Task: estimate the r2SCAN meta-GGA result for K3ClI2 (P-3m1) (+2.4% biaxial strain in the (11-20) plane) (remark: without LO-TO splitting).
Answer: maximum zone-center phonon frequency (no LO-TO splitting) 150 cm^-1

Q: What does SevenNet-0 (machine-learned potential) give for the magnesium lutetium oxide MgLu$_{2}$O$_{4}$ (I4/mmm) (remark: without LO-TO splitting)?
A: The maximum zone-center phonon frequency (no LO-TO splitting) is 870 cm^-1.

Task: estimate the GGA-PBEsol result for hcp elemental magnesium (P6$_{3}$/mmc) ((10$\bar{1}$0)-plane biaxial strain: +3%, cell clamped out of plane) (remark: without LO-TO splitting).
Answer: maximum zone-center phonon frequency (no LO-TO splitting) 230 cm^-1
Measurements on unstrained Mg (hcp, P63/mmc) find a highest zone-centre phonon of 7.23 THz (290 K, Γ3+ mode, from force-constant fit to measured phonon data).

Q: What does PET-MAD-S 1.6 (machine-learned potential) give for TaSi$_{4}$C$_{5}$ (Imm2) (remark: without LO-TO splitting)?
A: The maximum zone-center phonon frequency (no LO-TO splitting) is 864 cm^-1.

Q: What does PET-OMat-S (machine-learned potential) give for Fe$_{2}$Co$_{4}$GePb (P4/mmm) (remark: without LO-TO splitting)?
A: The maximum zone-center phonon frequency (no LO-TO splitting) is 264 cm^-1.

Task: estimate the GGA-PBEsol result for intermetallic Li$_{2}$PdIn (F$\bar{4}$3m) (same cell size and shape as Li$_{2}$PdAl) (remark: without LO-TO splitting).
Answer: maximum zone-center phonon frequency (no LO-TO splitting) 448 cm^-1

Task: estimate the PET-OMAD-S (machine-learned potential) result for the hafnium zirconium nitride HfZr$_{5}$N$_{6}$ (C2/m) (remark: without LO-TO splitting).
Answer: maximum zone-center phonon frequency (no LO-TO splitting) 539 cm^-1

Task: estimate the GGA-PBE result for Ba4SnZr5O15 (Cmmm) (remark: without LO-TO splitting).
Answer: maximum zone-center phonon frequency (no LO-TO splitting) 751 cm^-1